| Formula | Symmetry | Theory | Result |
|---|---|---|---|
| P₂Se | Pm | r2SCAN+rVV10 | density of states effective mass for electrons 1.1 m₀; effective conduction band density of states (300 K) 2.8e+19 cm^-3; gap to the next-higher conduction band 0.94 eV; hole eff. mass 0.91 m₀; mdh* 2.0 m₀; valence band effective density of states Nv at room temperature 7.1e+19 cm^-3 |
| Cs₃CuMn₂Cl₉ | C2/m | r2SCAN+U+rVV10 | density of states effective mass for electrons 0.91 m₀; effective conduction band density of states (300 K) 2.2e+19 cm^-3; splitting between the lowest CB and the next like-spin CB 3.55 eV; hole eff. mass 1.7 m₀; mdh* 4.1 m₀; valence band effective density of states Nv at room temperature 2.1e+20 cm^-3 |